Calculated properties

[r²SCAN] Ca5Se4Te (I4/m), neutral Ca vacancy (next to 4 Se and 2 Te), 30-atom cell: average nearest-neighbor outward relaxation at the defect site = 0.034 angstrom, maximum atomic displacement in the host lattice = 0.210 angstrom
[r²SCAN] tetragonal CrPd₅P (P4/mmm, #123), neutral P vacancy defect, periodic cell with 28 atoms: average nearest-neighbor outward relaxation at the defect site = -0.010 angstrom, maximum atomic displacement in the host lattice = 0.030 angstrom
[r2SCAN+D3(BJ)] rhombohedral YHBrI (R3m, #160), neutral H vacancy defect, periodic cell with 28 atoms: average nearest-neighbor outward relaxation at the defect site = 0.067 angstrom, maximum atomic displacement in the host lattice = 0.068 angstrom
[r²SCAN] cubic CuPtSb (F-43m, #216), neutral Pt vacancy defect, periodic cell with 24 atoms: average nearest-neighbor outward relaxation at the defect site = -0.200 angstrom, maximum atomic displacement in the host lattice = 0.222 angstrom
[r²SCAN] monoclinic Hf₃NbTi₂C₆ (C2/m, #12), neutral Hf antisite on the Ti site, periodic cell with 24 atoms: average nearest-neighbor outward relaxation at the defect site = 0.041 angstrom, maximum atomic displacement in the host lattice = 0.044 angstrom
[r2SCAN+D3(BJ)] monoclinic GeNO₂ (Pm, #6), neutral N vacancy defect (site 1 of 2), periodic cell with 32 atoms: average nearest-neighbor outward relaxation at the defect site = 0.249 angstrom, maximum atomic displacement in the host lattice = 0.361 angstrom
[r²SCAN] orthorhombic AuAg₁₄Zn (Amm2, #38), neutral Ag vacancy defect (site 5 of 7), periodic cell with 32 atoms: average nearest-neighbor outward relaxation at the defect site = -0.031 angstrom, maximum atomic displacement in the host lattice = 0.054 angstrom
[HSE06] triclinic K₂SnSe₃ (P-1, #2), neutral Sn vacancy defect, periodic cell with 36 atoms: average nearest-neighbor outward relaxation at the defect site = -0.530 angstrom, maximum atomic displacement in the host lattice = 2.083 angstrom
[r2SCAN+D3(BJ)] monoclinic CdSnZn₂O₄ (Pm, #6), neutral Cd antisite on the Zn site (site 2 of 2), periodic cell with 32 atoms (remark: doubtful: a label or description may not fit the structure that was computed): average nearest-neighbor outward relaxation at the defect site = 0.181 angstrom, maximum atomic displacement in the host lattice = 0.209 angstrom
[r²SCAN] La2Pd3AlSi4 (P-4m2), neutral Si-on-Pd antisite (5-fold site), 30-atom cell: average nearest-neighbor outward relaxation at the defect site = -0.007 angstrom, maximum atomic displacement in the host lattice = 0.146 angstrom
[r²SCAN] MnNi2Zn (P4/mmm), neutral Ni-on-Mn antisite, 32-atom cell: average nearest-neighbor outward relaxation at the defect site = -0.025 angstrom, maximum atomic displacement in the host lattice = 0.029 angstrom
[r²SCAN] tetragonal ordered BaIn₂Ge₀.₅Sn₁.₅ (P-4m2, #115), neutral In vacancy defect (site 3 of 3), periodic cell with 30 atoms: average nearest-neighbor outward relaxation at the defect site = -0.338 angstrom, maximum atomic displacement in the host lattice = 0.598 angstrom
[r²SCAN] tetragonal MgAu₅Cu₄ (P4/mmm, #123), neutral Mg vacancy defect, periodic cell with 40 atoms: average nearest-neighbor outward relaxation at the defect site = -0.067 angstrom, maximum atomic displacement in the host lattice = 0.168 angstrom
[r²SCAN] LaRhAsO (P4/nmm), neutral As vacancy, 32-atom cell: average nearest-neighbor outward relaxation at the defect site = 0.044 angstrom, maximum atomic displacement in the host lattice = 0.048 angstrom
[r²SCAN] monoclinic ZrAl₃ (C2/m, #12), neutral Al vacancy defect (site 1 of 3), periodic cell with 32 atoms: average nearest-neighbor outward relaxation at the defect site = -0.016 angstrom, maximum atomic displacement in the host lattice = 0.048 angstrom
[r²SCAN] orthorhombic Rh₃CuAl₄ (Pmmm, #47), neutral Cu vacancy defect, periodic cell with 32 atoms: average nearest-neighbor outward relaxation at the defect site = -0.070 angstrom, maximum atomic displacement in the host lattice = 0.094 angstrom